DFT results

We ran DFT-r2SCAN on a neutral Zn vacancy in wurtzite zinc(II) selenide (Zn-rich conditions) and found that its formation energy E_f is 3.7 eV.
When a neutral Ru vacancy in layered perovskite SRO214 (Ru-rich conditions) is calculated with DFT-r2SCAN, the formation energy E_f is 2.2 eV.
When a neutral Sr vacancy in NiSrGe (Pnma, no. 62) (Sr-rich conditions) is calculated with DFT-r2SCAN, the formation energy E_f is 2.7 eV.
We ran DFT-r2SCAN on a neutral Ti vacancy in Ti5Te4 (I4/m) (site 8h at 0.32 0.39 0, Ti-rich) and found that its formation energy E_f is 0.9 eV.
We ran DFT-r2SCAN on a neutral Al vacancy in Zr5Al4 (P63/mcm) (site 2b at 0 0 0, Al-rich) and found that its formation energy E_f is 1.4 eV.
We ran DFT-r2SCAN on a neutral Gd vacancy in Zr3Gd4O12 (P-1, no. 2) (Wyckoff 2i, x = 0.38, y = 0.7, z = 0.87, gadolinium-rich growth) and found that its formation energy E_f is 13.5 eV.
We ran DFT-r2SCAN on a neutral Ga vacancy in Al5GaCo6 (Cmmm, no. 65) (Ga-rich conditions) (remark: ends as Co on Ga's site beside a vacancy of Co) and found that its formation energy E_f is 2.2 eV.
When a neutral La vacancy in AgMg16La2 (R3m, no. 160) (3a position, fractional coordinates 0, 0, 0.34, lanthanum-rich environment) is calculated with DFT-r2SCAN, the formation energy E_f is 2.9 eV.
When a neutral Y vacancy in AlYGeO5 (Pbam, no. 55) (Y-rich conditions) is calculated with DFT-r2SCAN, the formation energy E_f is 14.7 eV.
When a neutral B vacancy in Fe2MoB4 (Immm, no. 71) (Wyckoff 4i, x = 0, y = 0, z = 0.43, boron-rich growth) is calculated with DFT-r2SCAN, the formation energy E_f is 0.7 eV.
When a neutral Cu vacancy in CuTiSi (Pnma, no. 62) (Cu-rich conditions) is calculated with DFT-r2SCAN, the formation energy E_f is 1.4 eV.
When a neutral Cu vacancy in alpha-copper indium selenide (Cu-rich conditions) is calculated with DFT-r2SCAN, the formation energy E_f is 0.4 eV.